First-principles data

According to DFT (PBEsol), LaRhPdIn2 (P4/nmm) has a compression modulus of 99 GPa.
At the DFT (PBEsol) level, MnS₄Ti₂ (C2/m) shows a compression modulus of 54 GPa.
According to r2SCAN meta-GGA, PdPt3Sn8 (Pm-3m) has a compression modulus of 103 GPa.
At the r2SCAN meta-GGA level, Ga₂Hf₃Ru₄Sc₃ (I4/mmm) shows a compression modulus of 148 GPa.
According to MACE-MPA-0 (machine-learned potential), InN₂SbTi₄ (P-6m2) has a compression modulus of 153 GPa.
At the DFT (PBEsol) level, Cu₄Sc₃Si₂ (P-62m) shows a compression modulus of 122 GPa.
According to DFT (PBEsol), YS₂ (yttrium disulfide) (C2/m) has a compression modulus of 77 GPa.
At the rVV10 level, Br₃ClCo₄Se₄ (P1) (remark: doubtful: it relaxed to a cell whose proportions differ from the given one's by over 8%) shows a compression modulus of 39 GPa.